Calculated properties

r2SCAN with a full core hole run on In-Ga-Zn oxide (amorphous, 1:4:1 metal atomic ratio), O atom (neighbours Ga at 1.85 Å (which has 4 O), Ga at 1.88 Å (4 O), Ga at 1.89 Å (5 O); 3.83 Å from the defect) at an O vacancy (charge +2; the missing O was bonded to 1 In and 2 Ga; nearest metals Ga at 2.1 Å, In at 2.1 Å, Ga at 2.6 Å, Ga at 3.0 Å and In at 3.5 Å) (remark: such values missed their lab check; a learned potential made the glass) finished: shift of the onset of the O K-edge absorption (relative to the same atom without the defect) = 0.36 eV, shift of the centroid of the O K-edge absorption (relative to the same atom without the defect) = -0.27 eV
LAK with a full core hole on r2SCAN geometries run on amorphous InGaO_x (In/Ga = 1/2), O atom (neighbours Ga at 1.85 Å (which has 4 O), Ga at 1.86 Å (4 O), Ga at 1.96 Å (5 O); 3.0 Å from the defect) at an O vacancy (charge +2; the missing O was bonded to 3 Ga; nearest metals Ga at 2.2 Å, Ga at 2.6 Å, Ga at 2.6 Å, Ga at 3.1 Å and Ga at 3.2 Å) (remark: such values missed their lab check; a learned potential made the glass; includes a lasting rearrangement of the glass) finished: shift of the onset of the O K-edge absorption (relative to the same atom without the defect) = -0.39 eV, shift of the centroid of the O K-edge absorption (relative to the same atom without the defect) = 0.03 eV